Q: What does rev-vdW-DF2 on r²SCAN+rVV10 geometries give for one Fe atom on a free-standing pristine PtS2 monolayer with the octahedral 1T structure (remark: not checked against measurements; assumes that the spin changes freely)?
A: The barrier to pass through the sheet from its deepest site is 1.78 eV.

Q: What does RPBE on r²SCAN+rVV10 geometries give for Ir single atom on freestanding graphene with a V_6 hole (one C6 ring removed) edged by 6 substitutional O atoms (remark: not checked against measurements; assumes that the spin changes freely; a lower state that displaces an atom of the sheet isn't counted)?
A: The barrier to pass through the sheet from its deepest site is 2.03 eV.

Q: What does RPBE on r²SCAN+rVV10 geometries give for one Rh atom on free-standing monolayer h-BN with a six-atom hole (one ring) whose 6 rim atoms each carry one H (remark: not checked against measurements; leaving the opening costs more)?
A: The barrier to pass through the sheet from its deepest site is 0.72 eV.

Task: estimate the RPBE on r²SCAN+rVV10 geometries result for one Pt atom on free-standing graphene with a divacancy whose 4 rim atoms each carry one H (remark: not checked against measurements; the highest hop lies on one face, not in the crossing; a lower state that displaces an atom of the sheet isn't counted).
Answer: barrier to pass through the sheet from its deepest site 1.20 eV